DFT results

strontium tantalum aluminum oxide Sr₃TaAl₂O₉ (P3̄m1), silicon on the aluminum site (SiAl), 1 in every 6 substituted | r2SCAN+rVV10 | ΔE_sub -1.12 eV
β-Cr₂N (101̄0) surface (P3̄1m), t_film = 8.2 Å | PBEsol+DMFT | largest paramagnetic-state d-shell local moment at long times 0.465 μB | largest instantaneous d-shell moment m_inst 2.090 μB | quasiparticle mass renormalization 1.533
orthorhombic WP₂ (100) surface, t_film = 6.3 Å | HISS (remark: doubtful: it includes the strain energy of another functional's geometry) | surface energy σ 2.86 J/m²
Y-Cu-Zn compound YCu₁₁Zn (P1̄), neutral boron interstitial defect (Bᵢ), 26-atom cell, chemical potentials of the pure elements | SOGGA (remark: doubtful: it includes the strain energy of another functional's geometry) | energy of formation 1.08 eV
Hf-Zr-Ga compound HfZr₂Ga₂ (P4/mbm), (100) surface plane, t_film = 7.2 Å | r2SCAN+SOC (remark: doubtful: it includes the strain energy of another functional's geometry) | surface energy σ 2.22 J/m²
hafnium vanadium carbide Hf₄VC₅ (R3̄m), neutral carbon vacancy (Vac_C) (site 1 of 3), 30-atom cell, chemical potentials of the pure elements | r2SCAN+SOC (remark: doubtful: it includes the strain energy of another functional's geometry) | energy of formation 1.20 eV
In3N2P (P1) | r2SCAN | calculated ε(lowest unoccupied) − ε(highest occupied) 0.000 eV
yttrium zinc manganese oxide Y₂ZnMnO₆ (C2/m), iron on the manganese site (FeMn), 1 in every 4 substituted | PBEsol | cell spin magnetic moment 11 μB | maximum spin magnetic moment on a single atom 2.502 μB